DFT results

We ran HSE06 ΔSCF on r2SCAN+rVV10 geometries on an O atom (in HO2; bonded to H and O, and to Zr of the surface) of reacted H2O2 (split into HO2 (on Zr) and H (on O)) on pristine monoclinic ZrO2(-111) (coverage 0.75 per nm²) (remark: its lab check passed, but had no case like this; other products may be lower; less sure, as electrons probably drifted into a level that the hole pulls down) and found that its O 1s XPS binding energy referred to the vacuum level of the surface before adsorption and calibrated to a single measured peak is 538.62 eV and its O 1s binding energy shift relative to the substrate peak is 3.44 eV.